Task: estimate the scalar-relativistic PBE0 result for the carbon–manganese neutral-atom pair in isolation (lowest state identified, atoms colliding head-on, vs. initial relative kinetic energy) (remark: not checked against measurements).
Answer: distance of closest approach (at 1000 eV) 0.3326 Å and distance of closest approach (at 3000 eV) 0.2054 Å

Task: estimate the scalar-relativistic ωB97M-V result for an isolated pair of neutral P and Rb atoms (lowest electronic state found, head-on collision, by centre-of-mass energy) (remark: not checked against measurements).
Answer: distance of closest approach (at 1 eV) 2.149 Å, distance of closest approach (at 3 eV) 1.900 Å, distance of closest approach (at 10 eV) 1.603 Å, distance of closest approach (at 30 eV) 1.335 Å, distance of closest approach (at 100 eV) 1.041 Å and distance of closest approach (at 300 eV) 0.760 Å

Task: estimate the scalar-relativistic PBE0 result for the thallium–bismuth neutral-atom pair in isolation (lowest state identified, atoms colliding head-on, vs. initial relative kinetic energy) (remark: not checked against measurements; lacks spin-orbit coupling, which matters here).
Answer: distance of closest approach (at 1 eV) 2.252 Å, distance of closest approach (at 3 eV) 2.106 Å, distance of closest approach (at 10 eV) 1.867 Å, distance of closest approach (at 30 eV) 1.619 Å and distance of closest approach (at 100 eV) 1.338 Å

Q: What does scalar-relativistic PBE0 give for an isolated pair of neutral Ca and Te atoms (lowest electronic state found, head-on collision, by centre-of-mass energy) (remark: not checked against measurements)?
A: The distance of closest approach (at 1000 eV) is 0.606 Å and the distance of closest approach (at 3000 eV) is 0.4146 Å.